Formula; Functional; Result
Nb2SnC MAX phase; Eliashberg theory (on r2SCAN's linear response, with PBEsol's spin-orbit correction); "λ⟨ω²⟩ (r2SCAN, with any SOC correction) 533 meV²; logarithmic average phonon frequency ω_log 22.6 meV"
CaF2-type PtAl2; Eliashberg theory (on r2SCAN's linear response, with PBEsol's spin-orbit correction); "λ⟨ω²⟩ (r2SCAN, with any SOC correction) 256 meV²; Allen-Dynes logarithmic average frequency ωln (r2SCAN, any SOC correction included) 16.4 meV"